First-principles data

r2SCAN predicts that tetragonal SrMgRh2Ge2 (space group No. 99) has a permittivity at 633 nm (ε1) of 2.4 and a permittivity at 633 nm (ε2) of 16.
r2SCAN+U gives orthorhombic Cs2TlNpBr6 (space group No. 59) a site moments (Np) of 3.76 μB.
r2SCAN predicts that rhombohedral Ca2HoSbO6 (space group No. 146) has a formation energy of -2.94 eV per atom.
r2SCAN gives MgHf3Mn2 (space group P4/mmm) a states at the Fermi level per eV per atom of its element (Hf 5d) of 0.22 and a states at the Fermi level per eV per atom of its element (Mn 3d) of 0.23.
r2SCAN+rVV10 gives Ca2In2Bi3 (space group C2/m) an interband ε2 (0.5 eV) of 5.2, an interband ε2 (0.75 eV) of 6.4, an interband ε2 (1 eV) of 8.3, an interband ε2 (1.25 eV) of 10, an interband ε2 (1.5 eV) of 13 and an interband ε2 (2 eV) of 22.
r2SCAN predicts that monoclinic K2NaPbF6 (space group No. 14) has an electrons per atom (filled shells, F 2p) of 5.7 and a band centre from the valence band top (filled shells, F 2p) of -3.59 eV.
HSE06 predicts that rhombohedral HgInAsSe (space group No. 160) has a calculated least direct gap of 0.20 eV, a calculated band gap with spin-orbit coupling of 0.08 eV and a calculated least direct gap with spin-orbit coupling of 0.08 eV.
r2SCAN gives orthorhombic La2Au3Ga5 (space group No. 72) a width of hyperbolic range of 0.00 eV and a mean interband ε2 from 800 to 2500 nm of 33.
r2SCAN predicts that tetragonal Ti2RuGa2 (space group No. 127) (remark: metallic, and in good metals electrons carry most of the heat) has a bulk over shear modulus of 1.63, a longitudinal sound speed of 6.30 km/s, a transverse sound speed of 3.66 km/s, a mean sound speed of 4.06 km/s, a Debye temperature of 490 K and a minimum lattice thermal conductivity of 1.2 W/(m K).
r2SCAN gives Sc4MgNi5 (space group P4/mmm) a nearest neighbours (Mg–Ni) of 2.68 Å and a nearest neighbours (Sc–Ni) of 2.68 Å.
r2SCAN with spin–orbit coupling gives Li3YBr6 (space group C2) a valence spin splitting of 0.00 meV and a conduction spin splitting of 0.00 meV.
r2SCAN gives monoclinic K2Na2CeO4 (space group No. 12) a distance to the next valence band of 0.08 eV.